Computed values

1. PaOs in Pm-3m: r²SCAN net magnetic moment 0.00 μB per atom
2. rhombohedral Ga2 O6 Sr3 in R3c: r²SCAN net magnetic moment 0.00 μB per atom
3. monoclinic Cu1 F4 Pd1 in C2/m: r²SCAN (remark: the magnetic order is undecided) net magnetic moment 0.17 μB per atom
4. orthorhombic Ba2 Sn1 Te5 in Pnma: r2SCAN+rVV10 net magnetic moment 0.00 μB per atom
5. åkermanite-type Ba$_2$MnGe$_2$O$_7$: HSE net magnetic moment 0.00 μB per atom
6. layered hexagonal MgMoN$_2$: HSE net magnetic moment 0.00 μB per atom
7. maldonite (Au$_2$Bi): r2SCAN+rVV10 net magnetic moment 0.00 μB per atom
8. orthorhombic Cs2 Sn1 Te4 in Pnma: r2SCAN+rVV10 net magnetic moment 0.00 μB per atom